crystal & space group & method & absorption cross section per unit volume of a small sphere in water from 400 to 700 nm [μm²/μm³] & absorption cross section per unit volume of a small sphere in water from 700 to 1350 nm [μm²/μm³] \\
\hline
ScFeNiAl & F$\bar{4}$3m, #216 & r²SCAN & 18 & 5.5 \\
Mg$_{5}$AgAu$_{4}$ & P4/mmm, #123 & r²SCAN & 7.6 & 2.2 \\
BaRhPdIn$_{2}$ & P4/nmm, #129 & r²SCAN & 28 & 5.7 \\
CaTa$_{4}$S$_{8}$ & P6$_{3}$/mmc, #194 & r²SCAN & 4.9 & 5.2 \\
NbCu & Cmcm, #63 & r²SCAN & 12 & 4.0 \\
CeCo4B & P6/mmm & r²SCAN & 12 & 3.8 \\
Y$_{3}$Ni$_{2}$Sn$_{4}$ & C2/m, #12 & r²SCAN & 16 & 6.8 \\
CaAu8Ga2 & C2/m & r²SCAN & 17 & 3.3 \\
Sc2HfPt9 & P4/mmm & r²SCAN & 6.8 & 3.3 \\
CaLa$_{3}$Al$_{8}$ & R3m, #160 & r²SCAN & 13 & 4.0 \\
MgPt$_{2}$Al$_{2}$ & Pmmn, #59 & r²SCAN & 30 & 3.5 \\
SrGa$_{3}$Al$_{4}$ & P4/mmm, #123 & r²SCAN & 8.1 & 2.6 \\
RuSbTe & Pmn2$_{1}$, #31 & r²SCAN & 6.5 & 2.8 \\
Au$_{6}$GaGe$_{2}$ & C2/m, #12 & r²SCAN & 16 & 2.8 \\
MgCrAu$_{6}$ & P4/mmm, #123 & r²SCAN & 24 & 3.1 \\
NiPdAs4 & P21/c & r²SCAN & 8.0 & 2.6 \\